Ir2HgAs2 [I4/mmm, No. 139]
functional: DFT-r2SCAN
mass density: 10.03 g cm⁻³
energy of cohesion: 4.27 eV per atom
DOS at E_F: 0.166 per eV per atom